At the r2SCAN+rVV10 level, R-3 CaSnO3(10-14) on Fm-3m Li2Te(110), fit 2 shows a work of separation of 0.973 J/m², a shortest distance across of 1.83 Å and an interface dipole of -0.422 eV.
According to r2SCAN+rVV10, Cmcm Nb2B3 (010) with a Cmcm Zr3AlN (010) overlayer has a work of separation of 4.50 J/m², a shortest distance across of 2.75 Å and a contact potential of -0.274 eV.
At the HSE06 with spin–orbit coupling level, In0.1875Al0.25Ga0.5625N/In0.125Al0.875N on GaN(0001) shows an electron barrier from the first layer into the second of 0.870 eV, a calculated first layer's gap of 3.03 eV and a calculated second layer's gap of 4.34 eV.
According to r2SCAN+rVV10, P4/mmm TiAlN2 (001) [rock salt (100)] with a P4/mmm MnPd (001) overlayer has a work of separation of 2.97 J/m², a shortest distance across of 2.09 Å and a contact potential of 2.66 eV.
At the r2SCAN+rVV10 level, Fdd2 Sr3As4 (010) with a P4mm BaTiO3 (110) overlayer shows a work of separation of 0.823 J/m², a shortest distance across of 2.31 Å and an interface dipole of 0.163 eV.
According to r2SCAN+rVV10 with HSE06 band edges, Fm-3m Ag(110) on Pnma NdScO3(001) (remark: this method failed a lab check: a barrier's change between two metals on one substrate; 4f levels left out) has an electron barrier of 3.42 eV and a hole barrier of 2.70 eV.
At the r2SCAN+rVV10 level, R-3m Sb2Te2Se (0001) with a R3c BaB2O4 (11-20) overlayer shows a work of separation of 0.333 J/m², a shortest distance across of 2.66 Å and an interface dipole of -0.629 eV.
At the r2SCAN+rVV10 level, I41/a BaMoO4 (101) with a P6/mmm SrAg5 (10-10) overlayer (remark: this method failed a lab check: work of separation) shows a work of separation of 0.567 J/m².
According to r2SCAN+rVV10 with HSE06 band edges, I-42m Cu2WS4 (001) on a P-4m2 AlInAs2 (001) [zincblende (100)] substrate has a valence offset (film less substrate) of -1.64 eV and a conduction offset (film less substrate) of -0.737 eV.
According to HSE06 with spin–orbit coupling, the Ge0.75Si0.25–Si0.65625Ge0.21875Sn0.125 heterointerface, (110) orientation, at the in-plane lattice constant of Ge0.75Si0.25 has an electron barrier from the first layer into the second of -0.292 eV, a hole barrier from the first layer into the second of 0.113 eV, a calculated first layer's gap of 0.943 eV and a calculated second layer's gap of 0.764 eV.
According to r2SCAN with HSE06 band edges, a-SiO2 with a PtRh overlayer (remark: a learned potential made the glass; doubtful) has a hole barrier of 4.32 eV.
At the r2SCAN+rVV10 level, R-3m Bi2Se3 (0001) with an I4/mcm W2B (101) overlayer (remark: this method failed a lab check: work of separation) shows a work of separation of 2.03 J/m².
According to r2SCAN+rVV10, YF3 (111) covered by Ru (0001) (remark: this method failed a lab check: a work of adhesion's change between two substrates) has a work of separation of 0.780 J/m², a work of adhesion (at most twice the metal's surface energy) of 0.775 J/m² and a contact angle of 140 degrees.
According to r2SCAN+rVV10, R-3m RbLaO2 (0001) with a Fm-3m Au (111) overlayer has a shortest distance across of 3.46 Å and an interface dipole of 3.61 eV.
According to r2SCAN+rVV10 with HSE06 band edges, P-62m SrP (10-10) with a Fm-3m Ag (110) overlayer (remark: this method failed a lab check: a barrier's change between two metals on one substrate) has an electron barrier of 0.740 eV and a hole barrier of 0.396 eV.
According to r2SCAN+rVV10 with HSE06 band edges, I4/mmm Ba2ZnN2(001) on Pnma SrZrO3(010) has a valence offset (film less substrate) of 1.99 eV and a conduction offset (film less substrate) of -2.13 eV.
According to r2SCAN+rVV10, I4/mmm In(110) on Fm-3m LuS(100) has a work of separation of 1.15 J/m², a shortest distance across of 3.08 Å and a contact potential of 1.66 eV.
At the r2SCAN+rVV10 level, R-3m PtCoO2(0001) on R-3m Ba3As2O8(0001) shows a shortest distance across of 2.22 Å and an interface dipole of 4.86 eV.
At the r2SCAN+rVV10 level, I4/m Nb5Te4 (110) with a P-3m1 Sc2C (0001) overlayer shows a work of separation of 1.97 J/m², a shortest distance across of 2.77 Å and a contact potential of 0.280 eV.
At the r2SCAN+rVV10 with HSE06 band edges level, P63/mmc LiNbO2 (0001) on a P41212 SiO2 (101) substrate shows a valence offset (film less substrate) of 3.84 eV and a conduction offset (film less substrate) of -1.36 eV.
According to r2SCAN+rVV10, P63mc AlN (11-20) with a F-43m GaP (110) overlayer has a work of separation of 1.21 J/m², a shortest distance across of 1.82 Å and an interface dipole of 0.990 eV.
According to r2SCAN+rVV10, Pmmn Ag3Sn(100) on Fm-3m Na2S(111) (remark: this method failed a lab check: work of separation) has a work of separation of 0.424 J/m².
According to r2SCAN+rVV10 with HSE06 band edges, P-3m1 SrMg2N2 (10-11) on a P63mc CdSe (10-10) substrate, lattice match 2 has a valence offset (film less substrate) of 0.879 eV and a conduction offset (film less substrate) of 2.37 eV.
At the HSE06 with spin–orbit coupling level, the ZnO–Zn0.625Mg0.375O heterointerface, (0001) orientation, at the in-plane lattice constant of Cd0.125Zn0.875O (remark: this method failed a lab check: barrier for holes) shows a hole barrier from the first layer into the second of 0.354 eV.